Relaxed structures from a DFT study of trisilylamine adsorbed on a free monolayer of WS2

They can include metastable forms and reference structures, such as a clean host or a free molecule. Learned potentials proposed many of the starting structures, and made any amorphous part.

A slab (H9NS32Si3W16), relaxed in r2SCAN+rVV10 with the first atom held:
61
Lattice="12.6823 0 0 -6.3411 10.9832 0 0 0 24" pbc="T T F"
S 1.585 0.915 5
S 4.758 0.915 5
S 7.928 0.915 5.002
S 11.098 0.917 5.001
S 0 3.66 5.002
S 3.17 3.659 4.998
S 6.344 3.658 5.001
S 9.512 3.66 5.004
S -1.588 6.404 5
S 1.583 6.404 4.994
S 4.759 6.404 4.994
S 7.927 6.405 5.002
S -3.17 9.15 5
S 0 9.153 4.997
S 3.171 9.155 4.994
S 6.343 9.151 4.998
W 0.001 1.83 6.564
W 3.171 1.829 6.561
W 6.342 1.829 6.564
W 9.513 1.829 6.565
W -1.584 4.576 6.565
W 1.587 4.576 6.562
W 4.756 4.574 6.558
W 7.927 4.575 6.565
W -3.171 7.321 6.564
W -0.001 7.322 6.558
W 3.171 7.321 6.552
W 6.341 7.322 6.562
W -4.755 10.067 6.561
W -1.585 10.067 6.561
W 1.586 10.066 6.562
W 4.758 10.068 6.558
S 1.587 0.914 8.125
S 4.756 0.913 8.125
S 7.927 0.911 8.128
S 11.098 0.912 8.126
S 0.003 3.662 8.128
S 3.173 3.66 8.123
S 6.34 3.661 8.126
S 9.512 3.66 8.128
S -1.583 6.408 8.126
S 1.588 6.412 8.116
S 4.75 6.405 8.116
S 7.924 6.407 8.128
S 3.176 9.147 8.116
S -3.17 9.153 8.125
S -0.001 9.15 8.122
S 6.341 9.154 8.123
H 2.263 4.941 10.807
H 5.676 7.744 10.807
H 1.544 9.303 10.798
H 0.635 6.673 11.337
H 4.988 5.473 11.356
H 3.854 9.843 11.354
N 3.158 7.33 11.526
Si 1.953 6.088 11.694
Si 4.836 6.909 11.7
Si 2.684 8.995 11.695
H 1.883 5.582 13.09
H 5.307 7.114 13.095
H 2.266 9.303 13.088

A slab (H9NS32Si3W16), relaxed in r2SCAN+rVV10 with the first atom held:
61
Lattice="12.6823 0 0 -6.3411 10.9832 0 0 0 24" pbc="T T F"
S 1.585 0.915 5
S 4.756 0.914 5.003
S 7.924 0.913 5.003
S 11.095 0.914 5.001
S -0.002 3.661 5.001
S 3.169 3.66 5
S 6.34 3.66 5.002
S 9.51 3.66 5.001
S -1.587 6.407 5.002
S 1.583 6.408 5.002
S 4.753 6.406 5.001
S 7.925 6.406 5
S -3.171 9.152 5.002
S -0.002 9.152 5.004
S 3.168 9.152 5.003
S 6.34 9.153 5
W -0.001 1.83 6.563
W 3.17 1.829 6.563
W 6.34 1.83 6.566
W 9.51 1.829 6.563
W -1.587 4.575 6.564
W 1.583 4.576 6.562
W 4.754 4.575 6.563
W 7.926 4.576 6.563
W -3.172 7.322 6.564
W -0.002 7.321 6.566
W 3.169 7.321 6.565
W 6.34 7.322 6.562
W -4.757 10.068 6.563
W -1.587 10.067 6.566
W 1.584 10.067 6.566
W 4.754 10.067 6.564
S 1.584 0.915 8.125
S 4.754 0.916 8.128
S 7.926 0.915 8.128
S 11.096 0.915 8.126
S -0.001 3.66 8.125
S 3.166 3.66 8.122
S 6.341 3.662 8.126
S 9.511 3.659 8.125
S -1.588 6.405 8.128
S 1.584 6.405 8.128
S 4.756 6.405 8.124
S 7.923 6.406 8.123
S -3.174 9.152 8.127
S -0.002 9.152 8.129
S 3.17 9.151 8.128
S 6.34 9.153 8.125
H 4.747 3.263 10.936
H 8.685 5.182 10.86
H 3.577 5.398 10.998
H 7.419 7.65 11.026
H 4.984 7.715 11.013
H 7.413 3.134 11.203
N 6.147 5.41 11.53
Si 4.63 4.567 11.631
Si 7.636 4.522 11.675
Si 6.183 7.143 11.672
H 4.229 4.306 13.04
H 8.112 4.47 13.083
H 6.187 7.582 13.093
